{"formula": "beta-Si3N4", "sg": "P63/m", "case": "P on Si's site next to interstitial O, net spin 1 μB at charge -2 and 0 μB at charge -3, in a metastable form at charge -2", "xc": "HSE06", "remark": "it has rearranged away from the named sites; one charge is never the lowest (negative U); such values missed their lab check", "luminescence band width at 0 K for capture of an electron by the defect with charge -2 [eV]": 0.73, "emission FWHM at 0 K for hole capture in charge state -3 [eV]": 0.58}